rhombohedral perovskite lanthanum aluminate, Co substituting for Al, charge-state-specific ground-state geometry | r²SCAN (remark: rough, as the host's stress is far from linear; not checked against measurements) | pressure coefficient of the transition level's height above the valence band (0/-1): 52 meV/GPa | pressure coefficient of the transition level's depth below the conduction band (0/-1): -58 meV/GPa